First-principles data

crystal & system & method & remark & result \\
\hline
methylated silica glass (SiCOH) with three Si atoms per methyl group (simulation cell Si30C10O55H30) & one triplet O2 molecule, permeation bottleneck of one glass cell, within a ring comprising 11 silicon and 11 oxygen atoms, nearest atom of the undisturbed matrix 1.31 Å from the centre, shortest contact 2.35 Å, O to H & rev-vdW-DF2 on r2SCAN+rVV10 geometries & not checked against measurements; the glass is a bond-switching model; the search can miss sites where the gas takes an electron or reacts & activation energy for permeation, from the gas phase to the top of the easiest path through the glass 0.49 eV; diffusion energy barrier ΔE_diff (top of the easiest pathway through the glass, with the lowest-energy site as zero) 0.71 eV \\
a-Si:H supercell of composition H12Si108 (hydrogen atomic fraction 10%) & one H2 molecule, at the bottleneck of one cell, 12-membered Si ring, centered 1.46 Å from the nearest atom of the unperturbed glass, shortest contact H–H 1.70 Å & rev-vdW-DF2 on r2SCAN+rVV10 geometries & not checked against measurements; a learned potential made the glass; for the intact gas, which may also react with the glass & activation energy for permeation, from the gas phase to the top of the easiest path through the glass 1.02 eV; diffusion energy barrier ΔE_diff (top of the easiest pathway through the glass, with the lowest-energy site as zero) 1.03 eV \\
Si4O5N2 in the amorphous state & one HF molecule & r2SCAN on r2SCAN+rVV10 geometries & not checked against measurements; a learned potential made the glass; for the intact gas, which may also react with the glass; in some cells the gas reacts beyond the saddle, or one of the path's saddles is unconfirmed, so the barrier may be too low, or the top is approximate, as no saddle converged & energy barrier for permeation from the gas phase to the highest saddle point on the most favourable path through the glass, median across 5 simulation cells 0.62 eV; diffusion energy barrier ΔE_diff (top of the easiest pathway through the glass, with the lowest-energy site as zero), median value for 5 cells 1.06 eV \\
Si27C18O45H54 model of organosilicate glass (SiCOH) with a methyl-to-silicon ratio of 2:3 & one CH4 molecule, at the bottleneck of one simulation cell, centered 2.17 Å from the nearest atom of the unperturbed glass, shortest guest–host contact H···H 2.23 Å & r2SCAN on r2SCAN+rVV10 geometries & not checked against measurements; the glass is a bond-switching model & activation energy for permeation, from the gas phase to the top of the easiest path through the glass 0.37 eV; diffusion energy barrier ΔE_diff (top of the easiest pathway through the glass, with the lowest-energy site as zero) 0.41 eV \\
amorphous Al2SiO5 & one N2 molecule, at one cell's bottleneck, in a ring of 4 Al, 2 Si and 6 O atoms, centred 1.95 Å from the nearest atom of the undisturbed glass, closest contact N to O 2.46 Å & r2SCAN+rVV10 & not checked against measurements; a learned potential made the glass; bonds of the glass change & activation energy for permeation, from the gas phase to the top of the easiest path through the glass 2.22 eV; diffusion energy barrier ΔE_diff (top of the easiest pathway through the glass, with the lowest-energy site as zero) 2.12 eV; ZPE correction to the permeation barrier 0.06 eV \\
SiO2 (amorphous, low density) & one NH3 molecule, at one supercell's bottleneck, ringed by 9 Si and 9 O atoms and centred 2.58 Å from the nearest atom of the empty host, with a closest H–O contact of 2.24 Å & rev-vdW-DF2 on r2SCAN+rVV10 geometries & not checked against measurements; the glass is a bond-switching model & activation energy for permeation, from the gas phase to the top of the easiest path through the glass -0.09 eV; diffusion energy barrier ΔE_diff (top of the easiest pathway through the glass, with the lowest-energy site as zero) 0.64 eV \\
Si44N62H26 supercell representing amorphous SiN:H with 20 at% H & one NO molecule, one cell, at the bottleneck, ring composition Si8N8, d(center–nearest atom, pristine glass) = 1.18 Å, contact d_min(N···N) = 1.94 Å & r2SCAN+rVV10 & not checked against measurements; the glass is a bond-switching model; the search can miss sites where the gas takes an electron or reacts; for the intact gas, which may also react with the glass; the gas is partly an ion, which semilocal DFT favours & activation energy for permeation, from the gas phase to the top of the easiest path through the glass 1.29 eV; diffusion energy barrier ΔE_diff (top of the easiest pathway through the glass, with the lowest-energy site as zero) 1.46 eV; ZPE correction to the permeation barrier 0.06 eV \\
AlN in the amorphous state & one He atom, at one supercell's bottleneck, ringed by 5 Al and 5 N atoms and centred 1.12 Å from the nearest atom of the empty host, with a closest He–N contact of 2.02 Å & rev-vdW-DF2 on r2SCAN+rVV10 geometries & not checked against measurements; a learned potential made the glass; bonds of the glass change & activation energy for permeation, from the gas phase to the top of the easiest path through the glass 2.66 eV; diffusion energy barrier ΔE_diff (top of the easiest pathway through the glass, with the lowest-energy site as zero) 2.28 eV \\
SiO2 glass with six Si atoms per OH group (represented by Si36O75H6) & one triplet O2 molecule, permeation bottleneck of one glass cell, within a ring comprising 7 silicon and 7 oxygen atoms, nearest atom of the undisturbed matrix 2.12 Å from the centre, shortest contact 2.20 Å, O to H & PBE0-D3(BJ) on r2SCAN+rVV10 geometries & not checked against measurements; the glass is a bond-switching model; the search can miss sites where the gas takes an electron or reacts & activation energy for permeation, from the gas phase to the top of the easiest path through the glass 1.26 eV; diffusion energy barrier ΔE_diff (top of the easiest pathway through the glass, with the lowest-energy site as zero) 1.40 eV \\
carbon-bridged OSG (SiCOH) with bridging CH2:O = 1:3 (model Si32C16O48H32) & one CH4 molecule, bottleneck in one amorphous cell, ringed by 11 Si, 5 C and 6 O atoms, centred 1.43 Å from the closest atom of the unperturbed matrix, shortest contact d(H–H) = 1.79 Å & r2SCAN on r2SCAN+rVV10 geometries & not checked against measurements; the glass is a bond-switching model & activation energy for permeation, from the gas phase to the top of the easiest path through the glass 1.56 eV; diffusion energy barrier ΔE_diff (top of the easiest pathway through the glass, with the lowest-energy site as zero) 1.67 eV \\
amorphous Si42C10O64 cell representing H-free SiOC with 9 at.% C & one H2O molecule, at one supercell's bottleneck, ringed by 9 Si and 9 O atoms and centred 2.36 Å from the nearest atom of the empty host, with a closest H–O contact of 1.71 Å & r2SCAN on r2SCAN+rVV10 geometries & not checked against measurements; the glass is a bond-switching model; for the intact gas, which may also react with the glass & activation energy for permeation, from the gas phase to the top of the easiest path through the glass 0.18 eV; diffusion energy barrier ΔE_diff (top of the easiest pathway through the glass, with the lowest-energy site as zero) 0.85 eV \\
a-SiCN:H (21 at.% H, Si46N32C26H28) & one HF molecule, at the migration bottleneck of one glass model, centred 1.75 Å from the nearest atom before gas insertion, tightest contact 1.82 Å from guest F to host H & PBE0-D3(BJ) on r2SCAN+rVV10 geometries & not checked against measurements; the glass is a bond-switching model; for the intact gas, which may also react with the glass; the gas reacts beyond the saddle; one of the path's saddles is unconfirmed, so the barrier may be too low & activation energy for permeation, from the gas phase to the top of the easiest path through the glass 0.39 eV; diffusion energy barrier ΔE_diff (top of the easiest pathway through the glass, with the lowest-energy site as zero) 1.10 eV \\
hydrogenated amorphous silicon carbonitride (SiCN:H) with 39% H (modelled as Si36N22C28H54) & one HF molecule, at one cell's bottleneck, centred 1.35 Å from the nearest atom of the undisturbed glass, closest contact H to N 1.97 Å & rev-vdW-DF2 on r2SCAN+rVV10 geometries & not checked against measurements; the glass is a bond-switching model; for the intact gas, which may also react with the glass; what the saddle joins is unconfirmed; the barrier is only a lower bound for its path; a lower path may be missing & activation energy for permeation, from the gas phase to the top of the easiest path through the glass 0.58 eV; diffusion energy barrier ΔE_diff (top of the easiest pathway through the glass, with the lowest-energy site as zero) 1.41 eV \\
borophosphosilicate glass with three B and two P to 14 Si (modelled as Si28B6P4O75) & one HCl molecule & r2SCAN on r2SCAN+rVV10 geometries & not checked against measurements; the glass is a bond-switching model; for the intact gas, which may also react with the glass; in some cells the gas reacts beyond the saddle, or the top is approximate, as no saddle converged & energy barrier for permeation from the gas phase to the highest saddle point on the most favourable path through the glass, median across 5 simulation cells 1.23 eV; diffusion energy barrier ΔE_diff (top of the easiest pathway through the glass, with the lowest-energy site as zero), median value for 5 cells 1.53 eV \\
amorphous SiOCN with 11% H (modelled as Si40O40N18C10H14) & one He atom, at one cell's bottleneck, in a ring of 11 Si, 2 C, 2 N and 7 O atoms, centred 2.25 Å from the nearest atom of the undisturbed glass, closest contact He to H 2.28 Å & r2SCAN+rVV10 & not checked against measurements; the glass is a bond-switching model & activation energy for permeation, from the gas phase to the top of the easiest path through the glass 0.02 eV; diffusion energy barrier ΔE_diff (top of the easiest pathway through the glass, with the lowest-energy site as zero) 0.06 eV; ZPE correction to the permeation barrier 0.03 eV \\
Si36F8O68 model of FSG (SiOF) containing 7 atom % F & one NO molecule, at the migration bottleneck of one glass model, centred 2.49 Å from the nearest atom before gas insertion, tightest contact 2.58 Å from guest N to host F & rev-vdW-DF2 on r2SCAN+rVV10 geometries & not checked against measurements; the glass is a bond-switching model; the search can miss sites where the gas takes an electron or reacts & activation energy for permeation, from the gas phase to the top of the easiest path through the glass 0.16 eV; diffusion energy barrier ΔE_diff (top of the easiest pathway through the glass, with the lowest-energy site as zero) 0.45 eV \\
phosphosilicate glass with one P to eight Si (modelled as Si32P4O74) & one Ar atom, at one cell's bottleneck, in a ring of 7 Si, 2 P and 9 O atoms, centred 1.83 Å from the nearest atom of the undisturbed glass, closest contact Ar to O 2.58 Å & PBE0-D3(BJ) on r2SCAN+rVV10 geometries & not checked against measurements; the glass is a bond-switching model & activation energy for permeation, from the gas phase to the top of the easiest path through the glass 1.47 eV; diffusion energy barrier ΔE_diff (top of the easiest pathway through the glass, with the lowest-energy site as zero) 1.67 eV \\
hydrogenated amorphous silicon carbide (a-SiC:H, 42 at.% H, Si40C44H60 cell) & one NH3 molecule & r2SCAN on r2SCAN+rVV10 geometries & not checked against measurements; the glass is a bond-switching model; in some cells a lower path may be missing & energy barrier for permeation from the gas phase to the highest saddle point on the most favourable path through the glass, median across 5 simulation cells 1.49 eV; diffusion energy barrier ΔE_diff (top of the easiest pathway through the glass, with the lowest-energy site as zero), median value for 5 cells 1.76 eV \\
Nb2O5 in the amorphous state & one Ar atom, at one supercell's bottleneck, ringed by 7 Nb and 7 O atoms and centred 1.86 Å from the nearest atom of the empty host, with a closest Ar–O contact of 2.46 Å & r2SCAN on r2SCAN+rVV10 geometries & not checked against measurements; a learned potential made the glass; bonds of the glass change & activation energy for permeation, from the gas phase to the top of the easiest path through the glass 2.58 eV; diffusion energy barrier ΔE_diff (top of the easiest pathway through the glass, with the lowest-energy site as zero) 2.51 eV \\
HfSiO4 in the amorphous state & one Ne atom & r2SCAN+rVV10 & not checked against measurements; a learned potential made the glass; in some cells the top is approximate, as no saddle converged & energy barrier for permeation from the gas phase to the highest saddle point on the most favourable path through the glass, median across 5 simulation cells 0.75 eV; ZPE-corrected permeation barrier (highest point on the lowest-barrier path through the glass, relative to the free gas, median of 5 cells) 0.78 eV; diffusion energy barrier ΔE_diff (top of the easiest pathway through the glass, with the lowest-energy site as zero), median value for 5 cells 0.90 eV; E_diff incl. ZPE (top of easiest path through the glass vs. lowest site, median of 5 cells) 0.91 eV \\
OSG network (SiCOH) of composition Si22C22O33H66 with as many CH3 groups as silicon atoms & one H2O molecule & r2SCAN on r2SCAN+rVV10 geometries & not checked against measurements; the glass is a bond-switching model; in some cells a lower path may be missing & energy barrier for permeation from the gas phase to the highest saddle point on the most favourable path through the glass, median across 5 simulation cells 0.01 eV; diffusion energy barrier ΔE_diff (top of the easiest pathway through the glass, with the lowest-energy site as zero), median value for 5 cells 0.42 eV \\
amorphous SiBCN with 8% H (modelled as Si28B24N54C8H10) & one He atom, at one cell's bottleneck, in a ring of 4 Si, 5 B and 9 N atoms, centred 1.82 Å from the nearest atom of the undisturbed glass, closest contact He to H 1.91 Å & r2SCAN+rVV10 & not checked against measurements; the glass is a bond-switching model & activation energy for permeation, from the gas phase to the top of the easiest path through the glass 0.10 eV; diffusion energy barrier ΔE_diff (top of the easiest pathway through the glass, with the lowest-energy site as zero) 0.15 eV; ZPE correction to the permeation barrier 0.03 eV \\
a-C:H with 36 at.% H (modeled as C96H54) & one H2 molecule, at the bottleneck of one simulation cell, centered 1.87 Å from the nearest atom of the unperturbed glass, shortest guest–host contact H···H 1.81 Å & rev-vdW-DF2 on r2SCAN+rVV10 geometries & the same calculation in r2SCAN+rVV10 missed its lab check on average over such films; the glass is a bond-switching model & activation energy for permeation, from the gas phase to the top of the easiest path through the glass 0.38 eV; diffusion energy barrier ΔE_diff (top of the easiest pathway through the glass, with the lowest-energy site as zero) 0.55 eV \\
amorphous Zr2Al2O7 & one He atom, at one cell's bottleneck, in a ring of 3 Al, 1 Zr and 4 O atoms, centred 1.66 Å from the nearest atom of the undisturbed glass, closest contact He to O 1.97 Å & PBE0-D3(BJ) on r2SCAN+rVV10 geometries & not checked against measurements; a learned potential made the glass & activation energy for permeation, from the gas phase to the top of the easiest path through the glass 1.92 eV; diffusion energy barrier ΔE_diff (top of the easiest pathway through the glass, with the lowest-energy site as zero) 1.75 eV \\